Computed values

formula	space group	system	functional	remark	result
PbZrF6 (lead hexafluorozirconate)	-	(110)-oriented slab, ca. 9 Å thick	PBEsol	-	cell parameter a 5.368 Å; lattice constant b 6.707 Å; average nearest-neighbour interatomic distance 2.088 Å; thickness between the outermost atoms 8.682 Å
Cs2SrSnGeSe4	Cm	-	PBEsol	-	calculated band gap 0.87 eV
NiAg2Al5	R3m	(11-20) surface plane, 4.3 Å thick layer	LDA	doubtful: it includes the strain energy of another functional's geometry	surface energy γ 1.39 J/m^2
Mg2NiAl3	P63/mmc	neutral Ni vacancy, 36-atom cell, from the pure elements	BEEF-vdW	doubtful: it includes the strain energy of another functional's geometry	E_form 2.37 eV
La4AuAg2Ga	R-3m	-	r2SCAN+SOC	-	atomic volume 27.2 Å³ per atom
V6CuP	P3	-	PBEsol	-	enthalpy of formation -0.33 eV/atom
CrAu8	I4/mmm	(100) surface plane, 8.6 Å thick layer	PBEsol+DMFT	-	max. long-lived d moment (PM state) 4.504 μB; largest equal-time local magnetic moment of any d shell 4.564 μB
ZrFe5Ga7	C2	neutral Ga-site vacancy (next to 4 Fe and 6 Ga), 26-atom supercell	HSE06	-	N(E) within ~0.4 eV of EF 0.313 states/eV per atom; degree of spin polarisation around EF -20.50 %; net spin magnetisation per cell 26.01 μB; largest atomic spin magnetic moment 3.014 μB
Rh2InSn	-	(100) film, about 9 Å thick ({110} on the underlying cubic axes)	PBEsol	-	cell parameter a 4.357 Å; lattice constant b 6.964 Å; average nearest-neighbour interatomic distance 2.702 Å; thickness between the outermost atoms 6.901 Å
Nb2CrMo3	R-3m	-	OFR2	-	enthalpy of formation 0.09 eV/atom
BaMgZn2Al2	P-3m1	neutral Mg vacancy, 24-atom cell, from the pure elements	AM05	doubtful: it includes the strain energy of another functional's geometry	E_form 1.23 eV
ZrSeTe	Cm	As substituting for Te (site 1 of 4), on 1 of 12 sublattice sites	SG4	-	N(E) within ~0.4 eV of EF 0.227 states/eV per atom
Cd2Si2PAs3	C2	-	r²SCAN	-	θD from elastic constants 321.6 K
In2Al2N3As	Pm	neutral Al vacancy (site 3 of 4), 32-atom cell	MS0	doubtful	N(E) within ~0.4 eV of EF 0.178 states/eV per atom
Cs2PdH2	Pnnm	(001) surface plane, 13.6 Å thick layer	r²SCAN	-	surface energy γ 0.20 J/m^2
Sn3ZnO4	Amm2	-	DD-r2SCANH	-	calculated widest gap in the density of states around EF 1.657 eV; calculated occupied-unoccupied gap 1.657 eV